First-principles data

Task: estimate the r²SCAN result for hafnium aluminum oxide (Hf₃AlO) [Cmcm].
Answer: average Bader charge of Hf 0.95 e, average Bader charge of Al -1.35 e and average Bader charge of O -1.51 e

Q: What does r²SCAN give for the La-Au-Zn compound La₂Au₃Zn [Fmmm]?
A: The average Bader charge of La is 1.61 e, the average Bader charge of Au is -1.06 e and the average Bader charge of Zn is -0.05 e.

Q: What does r²SCAN give for SrB₂S₄ [Cccm]?
A: The elastic tensor component C44 is 22.4 GPa, the elastic tensor component C55 is 20.3 GPa and the elastic tensor component C66 is 29.1 GPa.

Q: What does r2SCAN+U give for manganese titanium oxide (MnTi₃O₈) [P6₃mc]?
A: The size of the Ti NMR quadrupolar coupling C_Q is 21.4 MHz and the highest nuclear quadrupole resonance frequency of titanium is 4.45 MHz.

Q: What does r²SCAN give for SmGdO₂Cl₂ [P4mm]?
A: The shortest Gd–O distance is 2.28 Å, the shortest Sm–O distance is 2.30 Å and the shortest Sm–Cl distance is 3.08 Å.

Q: What does r²SCAN give for copper tantalum oxide (CuTa₂O₆) [Imm2]?
A: The m*_h,∥c is 2.4 m_0, the hole effective mass along [010] is 16 m_0 and the hole eff. mass (a direction) is 21 m_0.

Q: What does r²SCAN give for the Ba-Pt-In compound BaPtIn₄ [Pmma]?
A: The 5p orbital population per Ba atom (occupied states) is 5.9, the barium 5p band centre (filled states only, Fermi level at zero) is -14.19 eV, the 5d orbital population per Pt atom (occupied states) is 9.0, the platinum 5d band centre (filled states only, Fermi level at zero) is -3.74 eV, the 5s orbital population per In atom (occupied states) is 1.2 and the indium 5s band centre (filled states only, Fermi level at zero) is -5.53 eV.

Q: What does r2SCAN+rVV10 give for BaSrOTe [P4/nmm]?
A: The elastic tensor component C11 is 75.0 GPa, the elastic tensor component C12 is 63.4 GPa, the elastic tensor component C13 is 11.9 GPa, the elastic tensor component C33 is 80.1 GPa, the elastic tensor component C44 is 12.8 GPa and the elastic tensor component C66 is 57.2 GPa.

Task: estimate the r²SCAN result for strontium copper arsenide (SrCu₆As₄) [I4/mmm].
Answer: Im ε_inter at ħω = 0.5 eV 41, Im ε_inter at ħω = 0.75 eV 25, Im ε_inter at ħω = 1 eV 16, Im ε_inter at ħω = 1.25 eV 14, Im ε_inter at ħω = 1.5 eV 16 and Im ε_inter at ħω = 2 eV 9.1

Task: estimate the r2SCAN+rVV10 result for C₄H₁₄CdCl₂N₂O₅S [P2₁].
Answer: elastic tensor component C46 -0.6 GPa

Q: What does r²SCAN give for the Mg-Pd-Au compound MgPd₆Au₅ [Cmmm]?
A: The 4d-projected local density of states at the Fermi level per eV per palladium atom is 0.26 and the 5d-projected local density of states at the Fermi level per eV per gold atom is 0.14.

Task: estimate the r2SCAN+rVV10 shifted to the HSE06 gap result for RbAg2NbCl8 [P-1].
Answer: refractive index in the long-wavelength limit 2.23, electronic dielectric constant 4.96, index of refraction at 589 nm 2.06, optical anisotropy Δn in the long-wavelength limit 0.362, optical birefringence at 589 nm 0.489 and direct absorption edge (α = 1 μm⁻¹) 1.04 eV

Task: estimate the r²SCAN result for cerium thorium plutonium sulfide (CeTh₂PuS₄) [P2/m].
Answer: magnetic moment per atom 0.0 μ_B/atom

Q: What does r²SCAN give for francium platinum fluoride (Fr₂PtF₆) [P3̄m1]?
A: The in-plane (ab) electron effective mass is 5.8 m_0 and the electron effective mass along c is 10 m_0.

Task: estimate the HSE06 result for Ca4Mg[B4O6(OH)6](CO3)2 [C2/m].
Answer: calculated min. direct gap 6.93 eV and calculated band gap including spin-orbit coupling 6.74 eV

Q: What does r2SCAN+rVV10 give for Ba6Te3SI2 [C2/m]?
A: The calculated band gap E_g is 0.0 eV.

Task: estimate the r²SCAN result for calcium scandium germanide (CaScGe) [P4/nmm].
Answer: average Bader charge of Ca 1.34 e, average Bader charge of Sc 1.25 e and average Bader charge of Ge -2.60 e

Q: What does r²SCAN give for HfNiCuAl [P-6m2]?
A: The Im ε_inter at ħω = 3 eV is 16 and the Im ε_inter at ħω = 5 eV is 10.

Q: What does r2SCAN+U give for Ag2BiCuF8 [P-1]?
A: The magnetic moment per atom is 0.0 μ_B/atom.

Q: What does r2SCAN+rVV10 give for Y₆As₂Te₃S [C2/m]?
A: The wavelength of the reflectance dip is 480 nm and the reflectivity at the dip is 24 %.

Task: estimate the r²SCAN result for the Sr-Zn-Ga compound Sr₃Zn₂Ga₃ [Cmcm].
Answer: DOS at E_F 0.60 per eV per atom

Q: What does r2SCAN+rVV10 give for thallium copper cadmium chloride (Tl₂CuCdCl₅) [Cmc2₁]?
A: The ΔH_f is -1.2 eV per atom.

Q: What does r²SCAN give for the Au-Pb compound AuPb₃ [I4̄2m]?
A: The calculated band gap E_g is 0.0 eV.
In experiments on it, the band gap is 0 eV (tetragonal, a metal, no gap).

Task: estimate the r2SCAN+rVV10 shifted to the HSE06 gap result for cesium rubidium sodium arsenide (Cs₃Rb₂NaAs₂) [P3m1].
Answer: refractive index at 589 nm (E ⊥ c) 2.81 and index of refraction for c-polarized light (589 nm) 3.71